When the (010) surface of AgInSTe (Cc) (13.0 Å film) is calculated with DFT (LDA) (remark: doubtful: it includes the strain energy of another functional's geometry), the surface energy is 0.4 J/m².
We ran SevenNet-l3i5 (machine-learned potential) on a (001) slab of Sn3Pd4Mg2 (C2/m, monoclinic) (9.1 Å film) and found that its surface energy is 0.6 J/m².
When a (100) slab of Cu2Au3Pd3 (Immm, orthorhombic) (9.8 Å film) is calculated with r2SCAN+SOC (remark: doubtful: it includes the strain energy of another functional's geometry), the surface energy is 1.6 J/m².
When the (11-20) surface of Cd5SSe3Te (R3m) (6.5 Å film) is calculated with DFT-r2SCAN, the surface energy is 0.4 J/m².
We ran MACE-MPA-0 (machine-learned potential) on a (100) slab of MgBa5 (C2/m, monoclinic) (20.5 Å film) and found that its surface energy is 0.2 J/m².
We ran HSEsol on a (11-20) slab of Mo4W3Nb2 (P-3m1, trigonal) (4.5 Å film) (remark: doubtful: it includes the strain energy of another functional's geometry) and found that its surface energy is 3.4 J/m².
We ran DFT-r2SCAN on a (100) slab of Ruddlesden-Popper ZrBa2O4 (I4/mmm, tetragonal) (8.3 Å film) and found that its surface energy is 0.9 J/m².
We ran HSE12s on a (001) slab of ZnIr6Ti5 (Immm, orthorhombic) (6.2 Å film) (remark: doubtful: it includes the strain energy of another functional's geometry) and found that its surface energy is 2.9 J/m².
We ran DFT-PBEsol on a (11-20) slab of WCrN2 (R3m, rhombohedral) (8.5 Å film) (remark: not the ground state; doubtful) and found that its surface energy is 2.0 J/m².
When a (010) slab of Ru2GdB2 (Fddd, orthorhombic) (6.7 Å film) is calculated with DFT-r2SCAN, the surface energy is 2.1 J/m².
We ran DFT-HSE06 on a (010) slab of GaZn5Ca6 (Cmmm, orthorhombic) (22.9 Å film) (remark: doubtful: it includes the strain energy of another functional's geometry) and found that its surface energy is 0.7 J/m².
We ran PET-MAD-S 1.6 (machine-learned potential) on a (100) slab of Pd8As2P (C2/m, monoclinic) (6.7 Å film) and found that its surface energy is 1.1 J/m².
We ran AM05 on the (11-20) surface of BaZnAl2 (R-3m) (6.5 Å film) (remark: doubtful: it includes the strain energy of another functional's geometry) and found that its surface energy is 0.8 J/m².
When a (110) slab of AlCu2TeSe2 (Cmc21, orthorhombic) (11.9 Å film) is calculated with mBEEF (remark: doubtful: it includes the strain energy of another functional's geometry), the surface energy is 0.4 J/m².
When a (110) slab of chalcopyrite Ga0.5Al0.5As (14.0 Å film) is calculated with mBEEF (remark: doubtful: it includes the strain energy of another functional's geometry), the surface energy is 0.8 J/m².
When a (110) slab of MnTlCs2Cl6 (Fm-3m, cubic) (14.9 Å film) is calculated with PET-OMat-S (machine-learned potential), the surface energy is 0.1 J/m².